Computed values

formula	symmetry	functional	result
C10H8Cu3I3N2S	No. 2	r2SCAN+rVV10	2p orbital population per C atom (occupied states) 2.5; C 2p-band center vs. VBM (occupied states) -6.47 eV; 3p orbital population per S atom (occupied states) 4.4; S 3p-band center vs. VBM (occupied states) -4.38 eV; 5p orbital population per I atom (occupied states) 5.5; I 5p-band center vs. VBM (occupied states) -2.69 eV
Ba4YNb3O12	No. 229	r²SCAN	mass per unit volume 6.35 g/cm³
CrS2	R3m	r2SCAN+rVV10	density of states effective mass for electrons 11 m_e; conduction-band effective DOS at 300 K 8.7e+20 per cm³; energy separation to the next conduction band of the same spin 0.05 eV; hole effective mass 4.3 m_e; hole density-of-states effective mass 7.1 m_e; 300 K effective density of valence-band states N_V 4.7e+20 per cm³
YSc2Zn2	No. 63	r²SCAN	plasma energy 2.91 eV; Fermi velocity v_F (rms) 2.71 ×10⁵ m/s; ρλ 17.2 ×10⁻¹⁶ Ω m²; minimum plasma frequency 2.22 eV; maximum plasma frequency 3.49 eV; product of resistivity and electron mean free path along the most favourable axis 13.1 ×10⁻¹⁶ Ω m²
Sr6Au2In	Immm	r²SCAN	volume 37.1 Å^3/atom
Mg2PtGaO6	No. 146	HSE06	computed direct band gap 0.59 eV
Cs2AgNbO4	No. 82	r²SCAN	energy offset between the first and second valence bands 0.48 eV
Y4PtAg3	No. 123	r²SCAN	E_form -0.57 eV atom⁻¹